Calculations on In3Se2S2 (Imma) with PET-MAD-S 1.6 (machine-learned potential) (remark: doubtful: the cell and its end members may not have kept one structure) yield an energy of mixing ΔE_mix (reference states: In3S4 and In3Se4, both in space group Fd-3m) of 8.287 meV/atom.